Simulation summary

r²SCAN+rVV10//rev-vdW-DF2 predicts that the reaction Cu(P(CH3)3)(acac)* → Cu(P(CH3)3)* + acac* on Al/Cu-terminated θ-CuAl2(101) (acac: acetylacetonate) (remark: the same calculation in rev-vdW-DF2 missed its lab check; no saddle, as the path falls straight to the products; the top lies below the separated reactants or products) has an E<sub>max</sub>(proposed path) − E(adsorbed reactant) of -0.05 eV and an apparent activation energy along the proposed path, relative to the reactant in the gas phase of -3.09 eV.